{"compound": "tetragonal PdO", "system": "uniaxial [001] strain of +3%, laterally clamped", "method": "r2SCAN0", "elastic strain energy [meV per atom]": 13.55, "stress along the uniaxial loading direction (positive for tension) [GPa]": 11.60}